First-principles data

[r²SCAN on HSE06 geometries] baddeleyite-type HfO₂, strontium-copper pair (Sr_Hf–Cuᵢ), charge 0, spin 1/2, about C1 symmetry, nucleus: Cu with 4 O at 1.90 to 1.93 Å and 2 Hf at 2.55 Å, part of the defect and with the most spin (remark: not checked against measurements): ⁶³Cu NQCC (eQV_zz/h) = 9.13 MHz
[r²SCAN on HSE06 geometries] α-quartz SiO₂, tin-copper pair (Sn_Si–Cuᵢ), charge 0, spin 1/2, about C1 symmetry, nucleus: Cu with 3 O at 1.97 to 2.05 Å, part of the defect, 3.0 Å from the atom with the most spin (remark: not checked against measurements; this charge is never the stable one): ⁶³Cu NQCC (eQV_zz/h) = -59.1 MHz